Q: What does vdW-DF-cx give for F₃HgIn [No. 221] (remark: without LO-TO splitting)?
A: The top optical phonon is 450 cm-1.

Task: estimate the DFT-PBEsol result for AlBi₂Ga₂Sb₅ [No. 160] (remark: without LO-TO splitting).
Answer: top optical phonon 307 cm-1

Task: estimate the SOGGA result for PRhRu [No. 216] (remark: without LO-TO splitting).
Answer: top optical phonon 361 cm-1

Task: estimate the DFT-r2SCAN result for PbIn4P4Se [R3m] (on the lattice of CdIn4P4Se) (remark: without LO-TO splitting).
Answer: top optical phonon 340 cm-1

Q: What does PET-OMAD-S+D3(BJ) (machine-learned potential) give for BrCaNSr [No. 166] (using the SrCaNI cell parameters) (remark: without LO-TO splitting)?
A: The top optical phonon is 464 cm-1.

Q: What does DFT-r2SCAN give for AlCoRu [No. 63] (biaxially strained by +1.6% in the (001) plane, cell otherwise fixed) (remark: without LO-TO splitting)?
A: The top optical phonon is 405 cm-1.

Task: estimate the DFT-r2SCAN result for GeSi₇Sn₂ [No. 160] (remark: without LO-TO splitting).
Answer: top optical phonon 490 cm-1

Q: What does DFT-HSE06 give for cobalt monoboride (CoB) [No. 62] (+3% [001]/[010] shear strain) (remark: without LO-TO splitting)?
A: The top optical phonon is 737 cm-1.

Q: What does EAM (force field) give for CoZr₅ [No. 123] (+3% [100]/[001] shear strain) (remark: without LO-TO splitting)?
A: The top optical phonon is 218 cm-1.

Task: estimate the rVV10 result for AuI [P-3m1] (remark: without LO-TO splitting).
Answer: top optical phonon 111 cm-1

Task: estimate the DFT-HSE06 result for AlCuIrPd [No. 216] (remark: without LO-TO splitting).
Answer: top optical phonon 292 cm-1

Q: What does DFT-HSE06 give for Ge3Si11 [R3m] (+2.4% uniaxial strain along [1-100], other dimensions held) (remark: without LO-TO splitting)?
A: The top optical phonon is 504 cm-1.

Task: estimate the EAM (force field) result for L12 titanium trialuminide (-0.5% biaxial strain parallel to (001)) (remark: without LO-TO splitting).
Answer: top optical phonon 396 cm-1

Q: What does DFT (LDA) give for HgS₂Se₂Zn₃ [No. 25] (remark: without LO-TO splitting)?
A: The top optical phonon is 315 cm-1.

Q: What does MACE-MPA-0 (machine-learned potential) give for B₅In₂Sb₇ [No. 160] (remark: without LO-TO splitting)?
A: The top optical phonon is 493 cm-1.

Q: What does vdW-DF3-opt2 give for GeHInSr [No. 156] (remark: without LO-TO splitting)?
A: The top optical phonon is 1014 cm-1.

Task: estimate the DFT-PBEsol result for AlMnMo [No. 107] (remark: without LO-TO splitting).
Answer: top optical phonon 372 cm-1

Q: What does Stillinger-Weber (force field) give for CdHg₂S₅Zn₂ [No. 44] (remark: without LO-TO splitting)?
A: The top optical phonon is 449 cm-1.

Q: What does DFT-r2SCAN give for LuSc3S4F4 [I4mm] (+2.25% biaxial strain in the (110) plane) (remark: without LO-TO splitting)?
A: The top optical phonon is 420 cm-1.

Q: What does MACE-MPA-0 (machine-learned potential) give for HgPb₂S₅Sn₂ [No. 8] (biaxially strained by +1.5% in the (010) plane, cell otherwise fixed) (remark: without LO-TO splitting)?
A: The top optical phonon is 337 cm-1.

Q: What does PET-OMat-S (machine-learned potential) give for zirconium monotelluride (ZrTe) [No. 187] (+0.8% biaxial strain parallel to (101̄0)) (remark: without LO-TO splitting)?
A: The top optical phonon is 202 cm-1.

Q: What does DFT-r2SCAN give for Ga₂InLaPd [No. 119] (using the LaPdHgGa₂ cell parameters) (remark: without LO-TO splitting)?
A: The top optical phonon is 246 cm-1.

Q: What does DFT-PBEsol give for AgSSeY [No. 156] (-1% biaxial strain parallel to (0001)) (remark: without LO-TO splitting)?
A: The top optical phonon is 330 cm-1.

Task: estimate the rVV10 result for HfIn₂N₂ [No. 166] (remark: without LO-TO splitting).
Answer: top optical phonon 557 cm-1

Task: estimate the DFT-PBEsol result for NaAgHgGeSSe3 [P1] (+2% biaxial strain in the (010) plane, other dimensions held) (remark: without LO-TO splitting).
Answer: top optical phonon 342 cm-1

Task: estimate the DFT-PBEsol result for LaAlSe2 [P21] (remark: without LO-TO splitting).
Answer: top optical phonon 317 cm-1

Task: estimate the DFT (LDA) result for rock-salt scandium monoselenide (remark: without LO-TO splitting).
Answer: top optical phonon 256 cm-1

Task: estimate the DFT-PBEsol result for Pb₂Ru [No. 140] (at 4.5 GPa) (remark: without LO-TO splitting).
Answer: top optical phonon 201 cm-1

Task: estimate the DFT-PBEsol result for BiCuSn [No. 216] (remark: without LO-TO splitting).
Answer: top optical phonon 113 cm-1

Task: estimate the SevenNet-0 (machine-learned potential) result for F₆MnPb [No. 148] (remark: without LO-TO splitting).
Answer: top optical phonon 486 cm-1

Q: What does rVV10 give for TiPt2S3Se3 [Cm] (-0.75% biaxial strain in the (001) plane) (remark: without LO-TO splitting)?
A: The top optical phonon is 381 cm-1.

Task: estimate the DFT-r2SCAN result for LaNi₂P₂ [No. 139] (at 6 GPa) (remark: without LO-TO splitting).
Answer: top optical phonon 339 cm-1